Computed values

ωB97M-V/SMD//B3LYP-D4 predicts that HF-mediated Si–O bond scission in the SiO2 model cluster SiF3-OSiH3 in water (associative attack at 1 molar etchant, with 4 more water molecules included explicitly) (remark: this method missed its lab check; the change with temperature is unreliable) has a Gibbs energy of activation at 80 °C taken as the largest increase from the reactants or any preceding minimum of 34.9 kJ mol⁻¹ and a decadic logarithm of the Eyring–Polanyi rate per bond in s⁻¹ at 80 °C with etchant at 1 mol dm⁻³ of 7.7. harmonic transition-state theory on RPBE//rev-vdW-DF2 gives the elementary step PH* → H* + P* on the (110) surface of tetragonal MoSi2 terminated by both Mo and Si (remark: the saddle is mainly another motion than the bond's breaking) a log10 of the rate constant of the forward reaction in s⁻¹ at 200 °C of 11.1, a log10 of the rate constant of the forward reaction in s⁻¹ at 300 °C of 11.4, a log10 of the rate constant of the forward reaction in s⁻¹ at 400 °C of 11.7 and a log10 of the reverse rate coefficient in s⁻¹ per surface site at 300 °C, for unit coverages of the reacting species of 4.9.